Crystal & Space group & Theory & Result \\
\hline
Ti6Ir2N & C2/m, No. 12 & r2SCAN meta-GGA & resistivity times mean free path along worst axis 15.4 ×10⁻¹⁶ Ω m² \\
Mn2NiCuSb2 & R3m & r2SCAN meta-GGA & resistivity times mean free path along worst axis 22.8 ×10⁻¹⁶ Ω m²; spin polarisation of current 100 % \\
Mg4Pd3Sn8 & P-4m2, No. 115 & r2SCAN meta-GGA & resistivity times mean free path along worst axis 24.1 ×10⁻¹⁶ Ω m² \\
ordered Zr0.8Ti0.2In & P4/mmm, No. 123 & r2SCAN meta-GGA & resistivity times mean free path along worst axis 82.0 ×10⁻¹⁶ Ω m² \\